First-principles data

r2SCAN meta-GGA gives Ir₃Sn₇(211) (space group Im-3m) (a half layer of Sn termination above 2 Sn) a surface energy γ of 0.7 J m⁻².
r²SCAN+rVV10 gives KMo₃Te₃(21-30) (space group P6₃/m) (Te termination above a half layer of Mo₂Te₄, K, 2 Mo, Te and 2 Mo) a surface energy γ of 0.3 J m⁻².
r²SCAN+rVV10 predicts that AgGaTeSe(010) (space group Cc) (GaSe termination above AgTe) has a surface energy γ of 0.4 J m⁻².
r2SCAN meta-GGA gives CaHg₂(10-10) (space group P6/mmm) (Hg termination above Ca) a surface energy γ of 1.0 J m⁻².
r2SCAN meta-GGA gives Rb₂CrO₄(100) (space group Pnma) (Rb termination above 2 O, O, Cr and O) a surface energy γ of 0.3 J m⁻².
r²SCAN+rVV10 predicts that the (20-1) surface of Sb2Se3 (space group C2/m) (ending in SbSe over Se and Sb) has a surface energy γ of 0.4 J m⁻².
r2SCAN meta-GGA gives AgSbSO₂F₆(010) (space group P2₁/c) (O (out of SO) termination above F, F, O, S (out of SO) and 2 F) a surface energy γ of 0.1 J m⁻².
r2SCAN meta-GGA predicts that Ba₄Mo₃O₁₀(001) (space group I4/mmm) (O termination above Ba) has a surface energy γ of 0.5 J m⁻².
r2SCAN meta-GGA predicts that the (110) surface of MnAuSn (space group F-43m) (ending in MnAuSn over MnAuSn) has a surface energy γ of 1.1 J m⁻².
r2SCAN meta-GGA predicts that Al₈C₃N₄(10-14) (space group R-3m) (AlN termination above Al₂C) has a surface energy γ of 1.8 J m⁻².
r²SCAN+rVV10 predicts that the (101) surface of C14H8N2O6U (space group P-1) (ending in half a plane of O2H2 over 2 H) has a surface energy γ of 0.3 J m⁻².
r2SCAN meta-GGA gives the (100) surface of K2Cu(CO3)2 (space group Fdd2) (ending in O over KCO, O and Cu) a surface energy γ of 0.4 J m⁻².
r²SCAN+rVV10 predicts that the (001) surface of příbramite (CuSbSe2) (space group Pnma) (ending in Sb over Se) has a surface energy γ of 0.4 J m⁻².
r2SCAN meta-GGA gives WCoB(001) (space group Pnma) (Co termination above B) a surface energy γ of 3.8 J m⁻².
r2SCAN meta-GGA gives α-GaN(10-10) (GaN termination above GaN) a surface energy γ of 1.9 J m⁻².
r²SCAN+rVV10 predicts that the (-111) surface of C14H20CoCuN4O12 (space group P-1) (ending in H over H and O) has a surface energy γ of 0.2 J m⁻².
r2SCAN meta-GGA gives TlEuMo₂O₈(101) (space group P4/nnc) (a half layer of Tl termination above O) a surface energy γ of 0.4 J m⁻².
r2SCAN meta-GGA predicts that TbNi₄Au(110) (space group F-43m) (a half layer of Ni termination above TbNi₂Au) has a surface energy γ of 1.9 J m⁻².
r2SCAN meta-GGA predicts that Y₃InN(110) (space group Pm-3m) (a half layer of Y termination above YInN) has a surface energy γ of 1.5 J m⁻².
r²SCAN+U gives CaCrP₂O₇(100) (space group P-1) (O termination above O, O and Ca) a surface energy γ of 0.6 J m⁻².
r2SCAN meta-GGA predicts that Bi₂B₈O₁₅(101) (space group P-1) (B termination above a half layer of O, a half layer of B, a half layer of O, O and O) has a surface energy γ of 0.6 J m⁻².
r²SCAN+rVV10 predicts that the (001) surface of C12H12Br3N2Sb (space group P-1) (ending in Br over HBr) has a surface energy γ of 0.1 J m⁻².
r2SCAN meta-GGA gives kagome FeSn(10-10) (a half layer of FeSn termination above Sn) a surface energy γ of 1.0 J m⁻².
r2SCAN meta-GGA predicts that the (110) surface of NaPb3 (space group Pm-3m) (ending in half a plane of Pb over NaPb) has a surface energy γ of 0.3 J m⁻².